Simulation summary

formula; system; functional; remark; dissociation energy D_0 [eV]
gas-phase dissociation YCl3(NHMe2)⁺ (in loosely held pieces) → YCl3⁺ + HNMe2; -; ωB97M-V//ωB97X-D3(BJ); not checked against measurements; 2.98
gas-phase unimolecular decomposition of the NbO(NH₂) cation to Nb(NH₂) + O⁺; -; ωB97M-V//ωB97X-D3(BJ); not checked against measurements; 14.16
gas-phase fragmentation of the CoBr(CO)⁻ anion to Br⁻ and neutral Co(CO); -; ωB97M-V//ωB97X-D3(BJ); "not checked against measurements; unsure, as CCSD(T) disagrees; spin-contaminated"; 2.53
the gas-phase dissociation SnH2Cl2⁻ → SnHCl2⁻ + H; -; ωB97M-V//ωB97X-D3(BJ); not checked against measurements; 1.18
gas-phase dissociation As(SiMe3)Cl2⁺ → AsCl2⁺ + SiMe3; -; ωB97M-V//ωB97X-D3(BJ); not checked against measurements; 3.19
H atom loss from gas-phase GeHFCl⁻ to give GeFCl⁻; -; ωB97M-V//ωB97X-D3(BJ); not checked against measurements; 2.88
gas-phase fragmentation of InI⁺ to I⁺ and neutral In; -; ωB97M-V//ωB97X-D3(BJ); "not checked against measurements; the ion may have a lower form"; 4.68
gas-phase dissociation AuMe(CNMe)⁻ → AuMe + CNMe⁻ (as loosely held pieces); CNMe: methyl isocyanide; ωB97M-V//ωB97X-D3(BJ); not checked against measurements; 2.10